Compound; Symmetry; Method; E_f [eV/atom]
C3Si; P-4m2, No. 115; PBEsol; 0.41